Sc5Pt4Sn in P4/mmm, point defect Ti_Sc (site 3 of 3), 1 in every 20 substituted
functional: r2SCAN
a-axis lattice constant: 3.273 Å
length of lattice vector c: 17.43 Å
⟨d⟩ from the doped site to its 13 NNs: 3.053 Å
change in cell volume per atom: -0.684 %

HfTiIr4Zn2 in P4/mmm
functional: r2SCAN
a-axis lattice constant: 4.362 Å
length of lattice vector c: 6.192 Å

TaNbWMo3 in P2_1/m
functional: r2SCAN
a-axis lattice constant: 7.158 Å
lattice parameter b: 3.195 Å
length of lattice vector c: 9.058 Å
D_calc: 12.61 g cm⁻³
nearest-neighbor distance averaged over all atoms: 2.732 Å
lattice angle β of the conventional cell: 108.6 deg

Bi3Sb2Se2 in P-1
functional: PBEsol
a-axis lattice constant: 4.309 Å
lattice parameter b: 7.351 Å
length of lattice vector c: 7.608 Å
D_calc: 7.848 g cm⁻³
nearest-neighbor distance averaged over all atoms: 2.902 Å
average distance d_avg from Sb to the 5 nearest atoms: 3.093 Å